Calculated properties

According to r²SCAN, AlGa2Y2N5 in R-3m has a formation energy of -0.96 eV per atom.
At the PET-OMat-S (machine-learned potential) level, Zr2RuSi2 in Immm (+1% uniaxial strain along [001]) (remark: without LO-TO splitting) shows a highest zone-center phonon frequency of 425 cm⁻¹.
At the HISS level, wurtzite CdO (+4.5% (10-10) biaxial strain, out-of-plane dimension fixed) shows a theoretical smallest direct gap of 1.786 eV, an energy relative to the unstrained cell of 44.56 meV/atom and a mean in-plane stress, positive in tension of 9.121 GPa. When CdO (Fm-3m) is measured, the smallest direct gap is 2.22 eV (polycrystal, optical, degenerate n-type, annealed at 800 C, Burstein-shifted, photocurrent spectroscopy).
According to GGA-PBEsol, TiHfGe2 in R-3m has a volume of 18.1 Å³ per atom.
According to PBEsol+SOC, Zn3Pt6CoNi2 in C2/m (remark: doubtful) has a net magnetic moment of 0.29 μB per atom.
According to HSE, Ta3TiRh4 in I4/mmm has a lowest optical phonon at the zone centre (negative if imaginary) of 70.57 cm⁻¹.
According to GGA-PBEsol, Ti2BP in P63/mmc (remark: without LO-TO splitting) has a highest zone-center phonon frequency of 588 cm⁻¹.
According to GGA-PBEsol, NiV in P21/m (remark: without LO-TO splitting) has a highest zone-center phonon frequency of 305 cm⁻¹.
At the GGA-PBEsol level, Sn3GaSr in I4mm shows a theoretical band gap of 0.00 eV.
According to GGA-PBEsol, Al5P3AsSb in R3m has a volume of 22.5 Å³ per atom.
According to GGA-PBEsol, PdTi6As2 in P-62m (remark: without LO-TO splitting) has a highest zone-center phonon frequency of 308 cm⁻¹.
According to r²SCAN, Nb3CrC4 in Pm-3m has a theoretical band gap of 0.00 eV.
According to HSE06+D3(BJ), V2Se3Te in P-6m2 has a formation energy of -0.72 eV per atom.
According to r²SCAN, Na2KPOS3 in Cm (1.5 GPa) has a lowest optical phonon at the zone centre (negative if imaginary) of 79.34 cm⁻¹, a mean electronic relative permittivity of 3.312 and a long-wavelength refractive index (mean over directions) of 1.820.
At the r²SCAN level, Cu2Cd2Ca3As4 in P-3m1 ((11-20) biaxial strain, ε = -0.75%) shows a volume of 21.4 Å³ per atom.
At the r²SCAN level, Hf2PbSrS6 in Imm2 shows a formation energy of -1.70 eV per atom.
According to PET-OMat-S (machine-learned potential), ZnCd2Mg3S6 in P-4m2 has a formation energy of -1.05 eV per atom.
At the r²SCAN level, MnCo2In3 in P4/mmm shows a theoretical band gap of 0.00 eV.
According to GGA-PBEsol, Sc2GeSe4 in C2/m has a transverse speed of sound in a polycrystal of 2.416 km/s and an elastic Debye temperature of 278.9 K.
According to r²SCAN, PtYLiSi in F-43m has a theoretical band gap of 1.13 eV.
According to PET-MAD-S 1.6 (machine-learned potential), Pb2MgSSe2 in Cmc21 (remark: without LO-TO splitting) has a highest zone-center phonon frequency of 285 cm⁻¹.
At the GGA-PBEsol level, Ti4Sc4Si3Ge in I4mm shows a formation energy of -0.75 eV per atom.
According to r²SCAN, TiCuRhGa in I-4m2 (on the lattice of TiIrRhGa) has a density of states within about 0.2 eV of the Fermi level of 0.883 states/eV per atom, a mean Fermi velocity of 1.996 10⁵ m/s, a Drude plasma energy (mean over directions) of 2.868 eV, a Drude plasma energy (in the basal plane) of 2.938 eV, a Drude plasma energy (along c) of 2.722 eV and a resistivity times mean free path, ρλ (mean over directions) of 14.56 10⁻¹⁶ Ω m².
According to optB88-vdW, AgAuRb2Se2 in C2/m has a hole mass (harmonic mean over directions) of 1.054 m_e.